## Ba3Lu2O5S in P4/mmm
DFT-r2SCAN results
electron DOS mass m$_{de}$: 0.56 m_0
effective density of states in the conduction band at 300 K: 1.1e+19 cm⁻³
splitting between the lowest and second-lowest conduction bands: 0.20 eV
hole eff. mass: 1.6 m_0
hole density-of-states effective mass: 4.0 m_0
N$_{v}$ at 300 K: 2e+20 cm⁻³

## rhombohedral ReMoCs$_{3}$O$_{8}$ in R3m, No. 160
DFT-r2SCAN results
electron DOS mass m$_{de}$: 20 m_0
effective density of states in the conduction band at 300 K: 2.2e+21 cm⁻³
splitting between the lowest and second-lowest conduction bands: 0.00 eV
hole eff. mass: 43 m_0
hole density-of-states effective mass: 36 m_0
N$_{v}$ at 300 K: 5.3e+21 cm⁻³

## cubic NpScBa$_{2}$O$_{6}$ in Fm$\bar{3}$m, No. 225
DFT-r2SCAN results
electron DOS mass m$_{de}$: 23 m_0
effective density of states in the conduction band at 300 K: 2.7e+21 cm⁻³
ΔE to next CB (same spin): 0.00 eV
hole eff. mass: 4.2 m_0
hole density-of-states effective mass: 4.6 m_0
N$_{v}$ at 300 K: 2.4e+20 cm⁻³

## orthorhombic K$_{3}$Al$_{2}$As$_{3}$O$_{12}$ in Pna2$_{1}$, No. 33
DFT-r2SCAN results
electron DOS mass m$_{de}$: 0.54 m_0
effective density of states in the conduction band at 300 K: 1e+19 cm⁻³
splitting between the lowest and second-lowest conduction bands: 0.29 eV
hole density-of-states effective mass: 18 m_0
N$_{v}$ at 300 K: 1.9e+21 cm⁻³
energy separation between the two highest valence bands: 0.00 eV

## tetragonal NbCs$_{2}$OCl$_{5}$ in I4mm, No. 107
r²SCAN+rVV10 results
electron DOS mass m$_{de}$: 2.8 m_0
effective density of states in the conduction band at 300 K: 1.2e+20 cm⁻³
splitting between the lowest and second-lowest conduction bands: 1.48 eV
hole eff. mass: 3.1 m_0
hole density-of-states effective mass: 4.7 m_0
N$_{v}$ at 300 K: 2.5e+20 cm⁻³

## orthorhombic TlMgSb in Pnma, No. 62
r²SCAN+rVV10 results
electron DOS mass m$_{de}$: 0.54 m_0
effective density of states in the conduction band at 300 K: 9.9e+18 cm⁻³
splitting between the lowest and second-lowest conduction bands: 0.00 eV
hole eff. mass: 0.61 m_0
hole density-of-states effective mass: 2.0 m_0
N$_{v}$ at 300 K: 7e+19 cm⁻³

## orthorhombic BaCs$_{2}$Cl$_{4}$ in Pbam, No. 55
r²SCAN+rVV10 results
electron DOS mass m$_{de}$: 0.54 m_0
effective density of states in the conduction band at 300 K: 1e+19 cm⁻³
splitting between the lowest and second-lowest conduction bands: 0.43 eV
hole eff. mass: 10 m_0
hole density-of-states effective mass: 11 m_0
N$_{v}$ at 300 K: 9.3e+20 cm⁻³

## Bi3MoO7 in C2
r²SCAN+U results
electron DOS mass m$_{de}$: 6.5 m_0
effective density of states in the conduction band at 300 K: 4.2e+20 cm⁻³
ΔE to next CB (same spin): 0.03 eV
hole eff. mass: 4.1 m_0
hole density-of-states effective mass: 3.6 m_0
N$_{v}$ at 300 K: 1.7e+20 cm⁻³

## NaTlIn2I4 in P2/m
r²SCAN+rVV10 results
electron DOS mass m$_{de}$: 0.34 m_0
effective density of states in the conduction band at 300 K: 5e+18 cm⁻³
splitting between the lowest and second-lowest conduction bands: 0.04 eV
hole eff. mass: 0.30 m_0
hole density-of-states effective mass: 0.29 m_0
N$_{v}$ at 300 K: 4e+18 cm⁻³

## orthorhombic Sn$_{2}$In$_{2}$KCl$_{7}$ in Imm2, No. 44
r²SCAN+rVV10 results
electron DOS mass m$_{de}$: 4.2 m_0
effective density of states in the conduction band at 300 K: 2.2e+20 cm⁻³
splitting between the lowest and second-lowest conduction bands: 0.02 eV
hole eff. mass: 0.70 m_0
hole density-of-states effective mass: 2.0 m_0
N$_{v}$ at 300 K: 6.9e+19 cm⁻³

## trigonal VHgCl$_{2}$ in P$\bar{3}$m1, No. 164
r²SCAN+U+rVV10 results
electron DOS mass m$_{de}$: 0.92 m_0
effective density of states in the conduction band at 300 K: 2.2e+19 cm⁻³
ΔE to next CB (same spin): 0.00 eV
hole eff. mass: 0.70 m_0
hole density-of-states effective mass: 1.8 m_0
N$_{v}$ at 300 K: 6.1e+19 cm⁻³

## orthorhombic BaAsF$_{10}$B in Pnma, No. 62
DFT-r2SCAN results
electron DOS mass m$_{de}$: 1.3 m_0
effective density of states in the conduction band at 300 K: 3.8e+19 cm⁻³
splitting between the lowest and second-lowest conduction bands: 0.17 eV
hole density-of-states effective mass: 19 m_0
N$_{v}$ at 300 K: 2.1e+21 cm⁻³
energy separation between the two highest valence bands: 0.00 eV

## monoclinic CaPO$_{3}$ in P2$_{1}$/c, No. 14
DFT-r2SCAN results
electron DOS mass m$_{de}$: 1.8 m_0
effective density of states in the conduction band at 300 K: 6.3e+19 cm⁻³
splitting between the lowest and second-lowest conduction bands: 0.07 eV
hole eff. mass: 2.1 m_0
hole density-of-states effective mass: 4.2 m_0
N$_{v}$ at 300 K: 2.2e+20 cm⁻³

## monoclinic TaSmCa$_{2}$O$_{6}$ in Pc, No. 7
DFT-r2SCAN results
electron DOS mass m$_{de}$: 5.2 m_0
effective density of states in the conduction band at 300 K: 3e+20 cm⁻³
splitting between the lowest and second-lowest conduction bands: 0.00 eV
hole eff. mass: 6.9 m_0
hole density-of-states effective mass: 14 m_0
N$_{v}$ at 300 K: 1.3e+21 cm⁻³

## C18H12ClN5 in P-1
r²SCAN+rVV10 results
electron DOS mass m$_{de}$: 3.5 m_0
effective density of states in the conduction band at 300 K: 1.7e+20 cm⁻³
splitting between the lowest and second-lowest conduction bands: 0.10 eV
hole eff. mass: 12 m_0
hole density-of-states effective mass: 9.0 m_0
N$_{v}$ at 300 K: 6.7e+20 cm⁻³

## triclinic MnTi$_{3}$Sb$_{2}$P$_{6}$O$_{24}$ in P1, No. 1
r²SCAN+U results
electron DOS mass m$_{de}$: 12 m_0
effective density of states in the conduction band at 300 K: 1.1e+21 cm⁻³
ΔE to next CB (same spin): 0.17 eV
energy separation to the opposite-spin conduction band minimum: 0.19 eV
hole eff. mass: 36 m_0
hole density-of-states effective mass: 8.9 m_0

## triclinic CdLiF$_{4}$ in P$\bar{1}$, No. 2
DFT-r2SCAN results
electron DOS mass m$_{de}$: 8.7 m_0
effective density of states in the conduction band at 300 K: 6.4e+20 cm⁻³
ΔE to next CB (same spin): 0.00 eV
energy separation to the opposite-spin conduction band minimum: 4.40 eV
hole eff. mass: 7.1 m_0
hole density-of-states effective mass: 5.7 m_0

## orthorhombic AuRbSe$_{2}$ in Cmcm, No. 63
r²SCAN+rVV10 results
electron DOS mass m$_{de}$: 1.1 m_0
effective density of states in the conduction band at 300 K: 2.9e+19 cm⁻³
splitting between the lowest and second-lowest conduction bands: 0.00 eV
hole eff. mass: 1.5 m_0
hole density-of-states effective mass: 3.6 m_0
N$_{v}$ at 300 K: 1.7e+20 cm⁻³

## triclinic C$_{14}$H$_{13}$F$_{3}$O$_{5}$ in P$\bar{1}$, No. 2
r²SCAN+rVV10 results
electron DOS mass m$_{de}$: 6.5 m_0
effective density of states in the conduction band at 300 K: 4.2e+20 cm⁻³
splitting between the lowest and second-lowest conduction bands: 0.02 eV
hole eff. mass: 17 m_0
hole density-of-states effective mass: 8.8 m_0
N$_{v}$ at 300 K: 6.6e+20 cm⁻³

## Li2MnSiO4 in Pnma
r²SCAN+U results
electron DOS mass m$_{de}$: 0.51 m_0
effective density of states in the conduction band at 300 K: 9e+18 cm⁻³
ΔE to next CB (same spin): 1.00 eV
hole eff. mass: 22 m_0
hole density-of-states effective mass: 14 m_0
N$_{v}$ at 300 K: 1.3e+21 cm⁻³

## Cs2LiAlH6 in P-3m1
DFT-r2SCAN results
electron DOS mass m$_{de}$: 0.44 m_0
effective density of states in the conduction band at 300 K: 7.4e+18 cm⁻³
splitting between the lowest and second-lowest conduction bands: 1.03 eV
hole eff. mass: 1.5 m_0
hole density-of-states effective mass: 5.9 m_0
N$_{v}$ at 300 K: 3.6e+20 cm⁻³

## tetragonal MnZn$_{4}$Te$_{5}$ in I$\bar{4}$, No. 82
r²SCAN+rVV10 results
electron DOS mass m$_{de}$: 1.1 m_0
effective density of states in the conduction band at 300 K: 2.9e+19 cm⁻³
ΔE to next CB (same spin): 0.11 eV
hole eff. mass: 0.70 m_0
hole density-of-states effective mass: 1.7 m_0
N$_{v}$ at 300 K: 5.7e+19 cm⁻³

## monoclinic Lu$_{13}$Gd$_{3}$O$_{24}$ in C2, No. 5
DFT-r2SCAN results
electron DOS mass m$_{de}$: 0.48 m_0
effective density of states in the conduction band at 300 K: 8.4e+18 cm⁻³
ΔE to next CB (same spin): 0.62 eV
energy separation to the opposite-spin conduction band minimum: 0.00 eV
hole eff. mass: 4.3 m_0
hole density-of-states effective mass: 3.8 m_0

## monoclinic ZrK$_{2}$Te$_{3}$ in P2$_{1}$/c, No. 14
r²SCAN+rVV10 results
electron DOS mass m$_{de}$: 1.0 m_0
effective density of states in the conduction band at 300 K: 2.6e+19 cm⁻³
splitting between the lowest and second-lowest conduction bands: 0.01 eV
hole eff. mass: 0.78 m_0
hole density-of-states effective mass: 4.5 m_0
N$_{v}$ at 300 K: 2.4e+20 cm⁻³

## Fr4TlF5 in I4
DFT-r2SCAN results
electron DOS mass m$_{de}$: 2.7 m_0
effective density of states in the conduction band at 300 K: 1.1e+20 cm⁻³
splitting between the lowest and second-lowest conduction bands: 0.48 eV
hole eff. mass: 3.7 m_0
hole density-of-states effective mass: 7.3 m_0
N$_{v}$ at 300 K: 4.9e+20 cm⁻³

## ReS₂O₉Cl in P1̄
r²SCAN+rVV10 results
electron DOS mass m$_{de}$: 17 m_0
effective density of states in the conduction band at 300 K: 1.7e+21 cm⁻³
splitting between the lowest and second-lowest conduction bands: 0.00 eV
hole eff. mass: 20 m_0
hole density-of-states effective mass: 16 m_0
N$_{v}$ at 300 K: 1.7e+21 cm⁻³

## monoclinic NaKCs$_{2}$H$_{4}$ in P2/m, No. 10
DFT-r2SCAN results
electron DOS mass m$_{de}$: 0.53 m_0
effective density of states in the conduction band at 300 K: 9.6e+18 cm⁻³
splitting between the lowest and second-lowest conduction bands: 0.52 eV
hole eff. mass: 1.4 m_0
hole density-of-states effective mass: 2.8 m_0
N$_{v}$ at 300 K: 1.2e+20 cm⁻³

## tetragonal Ti$_{5}$Ba$_{4}$KO$_{14}$F in P4/mmm, No. 123
DFT-r2SCAN results
electron DOS mass m$_{de}$: 1.5 m_0
effective density of states in the conduction band at 300 K: 4.7e+19 cm⁻³
splitting between the lowest and second-lowest conduction bands: 0.00 eV
hole eff. mass: 1.7 m_0
hole density-of-states effective mass: 2.4 m_0
N$_{v}$ at 300 K: 9.3e+19 cm⁻³

## orthorhombic Pb$_{3}$O$_{2}$Br$_{2}$ in Pnma, No. 62
r²SCAN+rVV10 results
electron DOS mass m$_{de}$: 0.97 m_0
effective density of states in the conduction band at 300 K: 2.4e+19 cm⁻³
splitting between the lowest and second-lowest conduction bands: 0.00 eV
hole eff. mass: 3.4 m_0
hole density-of-states effective mass: 8.4 m_0
N$_{v}$ at 300 K: 6.1e+20 cm⁻³

## Ba2CeBe2P4 in C2/m
DFT-r2SCAN results
electron DOS mass m$_{de}$: 8.6 m_0
effective density of states in the conduction band at 300 K: 6.3e+20 cm⁻³
splitting between the lowest and second-lowest conduction bands: 0.01 eV
hole eff. mass: 1.0 m_0
hole density-of-states effective mass: 1.8 m_0
N$_{v}$ at 300 K: 6.2e+19 cm⁻³

## monoclinic Tl$_{5}$Ag$_{3}$P$_{4}$S$_{12}$ in C2/c, No. 15
r²SCAN+rVV10 results
electron DOS mass m$_{de}$: 1.6 m_0
effective density of states in the conduction band at 300 K: 5e+19 cm⁻³
splitting between the lowest and second-lowest conduction bands: 0.03 eV
hole eff. mass: 1.7 m_0
hole density-of-states effective mass: 4.6 m_0
N$_{v}$ at 300 K: 2.5e+20 cm⁻³

## monoclinic Cs$_{2}$FeC$_{2}$O$_{6}$ in C2/m, No. 12
r²SCAN+U results
electron DOS mass m$_{de}$: 11 m_0
effective density of states in the conduction band at 300 K: 8.9e+20 cm⁻³
ΔE to next CB (same spin): 0.04 eV
hole eff. mass: 7.7 m_0
hole density-of-states effective mass: 11 m_0
N$_{v}$ at 300 K: 9.6e+20 cm⁻³